Computed values

Formula & System & Theory & Remark & Result \\
\hline
β-Si₃N₄(0001) with mixed NH₂ (6.0 per nm²) and NH (6.0 per nm²) termination & reaction N-H* + SiPh(OMe)3 → N-SiPh(OMe)2* + MeOH (first ligand exchange), 1.50 nm² surface cell & HSE06-D3(BJ)//r2SCAN+rVV10 & not checked against measurements & binding energy before reaction (negative if bound) -0.83 eV; E(separated products) − E(separated reactants) -0.35 eV; reaction energy at the most stable site found, from separated reactants to separated products -0.41 eV; pre-desorption reaction energy, from separated reactants to adsorbed products -0.81 eV; desorption energy of the gaseous product 0.45 eV \\
amorphous SiO₂ with 4.1 OH/nm² & reaction O-H* + SiH2I2 → O-SiH2I* + HI (first ligand exchange), 1.45 nm² surface cell & RPBE//r2SCAN+rVV10 & not checked against measurements; one patch of a glass that a learned potential made & binding energy before reaction (negative if bound) 0.20 eV; E(separated products) − E(separated reactants) 0.09 eV; reaction energy at the most stable site found, from separated reactants to separated products -0.03 eV; pre-desorption reaction energy, from separated reactants to adsorbed products 0.20 eV; desorption energy of the gaseous product -0.10 eV \\
Si(111) with a single hydrogen atom chemisorbed on each first-layer silicon atom & etch step (*Si)SiH2(OH) + HCl(g) → *SiH + SiH2Cl(OH)(g) (HCl breaking the last Si-Si back bond), 1.15 nm² surface cell & HSE06-D3(BJ)//r2SCAN+rVV10 & not checked against measurements & binding energy of the reactant to the surface (negative if bound) -0.34 eV; net energy change from isolated reactants to isolated products -0.61 eV; energy change on forming the adsorbed products from the separated reactants -0.92 eV; desorption energy of the gas-phase product 0.31 eV \\
hydroxyl-terminated α-Al₂O₃(0001), 15.3 bridging OH per nm² & reaction O-H* + BCl3 → O-BCl2* + HCl (first ligand exchange), 1.37 nm² surface cell & r2SCAN+rVV10 & not checked against measurements & binding energy before reaction (negative if bound) -1.49 eV \\
Si0.5Ge0.5(100)-(2×1), with one F on each dimer atom & etch step (*Ge)(*Si)SiF2 + HF(g) → (*Si)SiF3 + *GeH (HF breaking the Si-Ge back bond; once the site has reacted with 1 F2), at a site where one Si atom starts bonded to F at 1.59, F at 1.59, Si at 2.34, Ge at 2.38 Å, 1.22 nm² cell & RPBE//r2SCAN+rVV10 & not checked against measurements; one random arrangement of the alloy & initial-state adsorption energy E_ads (negative values indicate binding) -0.08 eV; energy change from the separated reactants to the product -0.44 eV \\
otherwise H-covered 4H-SiC(11-20) & reaction H(g) + Cl* → HCl(g) (abstraction by a radical) at a surface Si atom, adjacent C-H group, surface supercell of 1.07 nm² & ωB97M-V//r2SCAN+rVV10 & not checked against measurements & binding energy before reaction (negative if bound) 0.04 eV; E(separated products) − E(separated reactants) 0.45 eV; pre-desorption reaction energy, from separated reactants to adsorbed products 0.30 eV; desorption energy of the gaseous product 0.15 eV \\
H-covered Ge(110) & reaction GeCl2(g) + H* → GeHCl2* (insertion in a surface bond) at a surface Ge atom, 1.36 nm² cell & ωB97M-V//r2SCAN+rVV10 with a CCSD(T) cluster correction & not checked against measurements & binding energy before reaction (negative if bound) -0.48 eV; energy change on going from the separated reactants to the product -1.09 eV \\